Simulation summary

At the one-shot HSE06 on r2SCAN+rVV10 orbitals and geometries level, an unsupported 6-cation-layer ZrO2 (-111) slab cleaved from the monoclinic P21/c phase (1 substitutional Ba (surface-layer Zr site) and 1 V_O per 44 Å² supercell, clean slab) (remark: not checked against measurements) shows an energy of solution per Ba ion, rock-salt BaO taken up, monoclinic ZrO2 given off of -1.161 eV per Ba.
According to LDA on r2SCAN+rVV10 geometries, an unsupported 6-cation-layer Hf0.5Zr0.5O2 (-111) slab cleaved from the monoclinic P21/c phase (Hf and Zr on alternating cation planes, unpassivated surfaces, 1 Ba_Hf and 1 V_O per 44 Å² supercell, dopants in the next-to-outermost cation layer) (remark: not checked against measurements) has an energy of solution per Ba ion, rock-salt BaO taken up, monoclinic HfO2 given off of 1.305 eV per Ba and a change in the vacuum level difference across the slab relative to the undoped slab (surface closer to the dopants minus surface farther away) of -0.54 eV.
At the LDA on r2SCAN+rVV10 geometries level, a free-standing HfO2 slab (parent phase: polar orthorhombic Pca21, orientation: (100), cation layers: 6) (1×2 surface cell, polar axis c, bare, 1 Ba on the Hf sublattice and 1 O vacancy per 51 Å² cell, defects in the middle layers) (remark: not checked against measurements) shows an energy of solution per Ba ion, rock-salt BaO taken up, monoclinic HfO2 given off of 1.408 eV per Ba and a doping-induced change in vacuum-level offset (absolute value) of 0.85 eV.